Compound  Space group  System  Method  Workfunction [eV]
Ag-Cu compound Ag4Cu  P4/mmm, no. 123  (110)-oriented surface, 8.0 Å film  DFT-HSE06  4.10
Pd2GeSi(100)  P21, no. 4  14.8 Å film  DFT-HSE06  4.61